Simulation summary

NaFe₂IO₆ (space group #146) | HSE06 | calculated E_gap 3.33 eV
BaCuGe₃ (space group #107), on the lattice of BaAuGe3 | HSE12 | calculated E_gap 0.00 eV
YAuSi (space group #186) | HISS+SOC | calculated E_gap 0.00 eV
Ca₃Sb₂ (space group #164) | B3LYP | calculated E_gap 1.38 eV